First-principles data

[HSEsol] AlZnLiAs2 (P-4m2): total magnetic moment per atom = 0.00 μ_B/atom
[an NMR calculation (GIPAW in r2SCAN-L, calibrated on measured shifts)] PdBa2F6 (Cmce): average ¹⁹F chemical shift = -238 ppm
[HSE06] Ta2PbTlO5F3 (P21/c): calculated minimum direct band gap = 4.20 eV
[r²SCAN] Ti4CO3 (Pm-3m): shear modulus = 129 GPa, Young's modulus (Y) = 327 GPa
[r2SCAN with the coupling to phonons] Nb6C5H (C2/m): r2SCAN Sommerfeld coefficient = 17.14 mJ/(mol K²)
[r²SCAN] TiSr2O3 (Immm): total magnetic moment per atom = 0.00 μ_B/atom
[r²SCAN] HfNb14O33 (P-4m2): ρ = 5.29 g cm⁻³, formation energy with respect to competing phases = 71 meV per atom, cohesive energy (E_coh) = 6.79 eV per atom, DOS at the Fermi level = 0.28 per eV per atom
[r²SCAN] 1T-lithium vanadium disulfide (remark: the magnetic order is undecided): total magnetic moment per atom = 0.00 μ_B/atom
[r²SCAN] BeMgS2 (I-42d), temperature: 300: r2SCAN BTE lattice thermal conductivity along c at 300 K = 21.45 W/(m K)
[r²SCAN] ErMnCo (Imma): average volume per atom = 16.4 Å3/atom
[r2SCAN+U] FeZnO2 (Pmc21): total magnetic moment per atom = 0.00 μ_B/atom
[r²SCAN] Sc3ZrN4 (Cmmm), spin-orbit: if heavy: phonon-limited resistivity at 300 K along the most conductive direction (r2SCAN, with any spin-orbit correction) = 11.13 μΩ·cm, resistivity anisotropy ρ_max/ρ_min (r2SCAN, with any spin-orbit correction) = 1.01, ρ_ph(77 K) from Ziman's resistivity formula = 0.39 μΩ·cm, r2SCAN phonon-limited temperature coefficient of resistivity α at 300 K with any correction for spin-orbit coupling = 0.524 % per K, electron Drude lifetime τ_D at T = 300 K from r2SCAN, with spin–orbit correction if any = 17.1 fs, ħω_p (r2SCAN, incl. any SOC correction) = 5.07 eV